HgTiMoO₆ in Pbcn, No. 60, (010)-oriented surface; DFT (r2SCAN); valence band maximum below the vacuum level: 6.48 eV
Zn₄Si₈O₁₇(BO₃)₂ in P1, No. 1, (101)-oriented surface; DFT (r2SCAN); surface energy σ: 1.00 J m⁻²